DFT results

We ran r²SCAN+SOC on a (11-20) slab of C2Nb3P2Ti (P3m1) (t_film = 4.9 Å) (remark: doubtful: it includes the strain energy of another functional's geometry) and found that its surface energy is 2.50 J/m2. When Mo2ReSe8W (Pm) is calculated with HSE06+D3(BJ) (remark: doubtful: it includes the strain energy of another functional's geometry), the formation energy is -0.54 eV/atom. We ran WC on a (1 1 0) slab of Al3NbNi2 (P4/mmm) (t_film = 6.0 Å) and found that its surface energy is 2.06 J/m2. We ran DFT-PBEsol on Mo substituting for Pt in fluorite-type PtAl2 (Fm-3m) (1 in 16) and found that its density of states within about 0.4 eV of the Fermi level is 0.402 states/eV per atom. When a neutral Mo vacancy (6-fold site) in Mo2V2S7Te (P3m1) (36-atom cell) is calculated with HSE06+D3(BJ), the density of states within about 0.4 eV of the Fermi level is 0.177 states/eV per atom, the spin polarisation near the Fermi level is 16.81 %, the net spin moment of the cell is 6.04 μB and the largest spin moment on one atom is 1.146 μB. When Ni10Sn3 (P63/m) is calculated with DFT-r2SCAN, the lattice constant a is 6.999 Å and the lattice constant c is 7.674 Å. When Ir3Ga2Al (P4/mmm) is calculated with PET-MAD-S 1.6 (machine-learned potential), the bulk modulus is 205 GPa. When Po3Ra (P4/mbm) is calculated with BEEF-vdW (remark: doubtful), the hole mass (harmonic mean over directions) is 0.371 m_e. We ran SevenNet-l3i5 (machine-learned potential) on the point defect Rh_Pd^0 in Cu5Pd2Rh (I4/mmm) (32-atom host supercell, chemical potentials taken from the elemental phases) and found that its formation energy is 0.61 eV. We ran DFT-HSE06 on InOSc (R-3m) (remark: doubtful: it includes the strain energy of another functional's geometry) and found that its formation energy is -2.15 eV/atom. When the (11-20) surface of CdHgTe2 (P3m1) (4.6 Å film) is calculated with DFT-r2SCAN, the surface energy is 0.16 J/m2. We ran B3PW91 on Ag2BiIn4SbTe4 (C222) and found that its calculated band gap is 0.33 eV.